Simulation summary

At the r2SCAN level, chalcopyrite zinc silicon nitride shows a theoretical band gap of 3.8 eV. Experimentally, CaY2Se4 (Yb3Se4 type) has a density of 4.47 g/cm³ (X-ray). At the r2SCAN level, CaY2Se4 [No. 10] shows a density of 4.45 g/cm³, an energy above competing phases of 14 meV/atom and a cohesive energy of 5.14 eV/atom.